First-principles data

monoclinic zirconia, O-site Cl neighboring Zr-site Ga, charge +1, spin 1/2, on the O site with 3 Zr at a mean 2.09 Å, about C1 symmetry, nucleus: Zr with 7 O at 2.06 to 2.37 Å, 2.11 Å from the atom with the most spin
functional: HSE06
remark: this charge is never the stable one; the isotropic part is numerically unsure by about 3 MHz; the isotropic part lacks core polarization
isotropic ⁹¹Zr HFCC: 10.1 MHz